With r2SCAN+rVV10, we obtain for GaBN2 [P-62m] a directional harmonic mean hole mass ⟨1/mh*⟩⁻¹ of 1.178 m₀. Calculations on NiK2O2 [I4/mmm] (-2.4% biaxial strain parallel to (001)) with DFT (PBEsol) yield a strain along the (001) plane normal of 1.236 %.